formula & space group & theory & reciprocal of the direction-averaged inverse hole effective mass [m_e] \\
\hline
InNaSe$_{2}$ & R$\bar{3}$m, #166 & DFT-LDA & 0.572 \\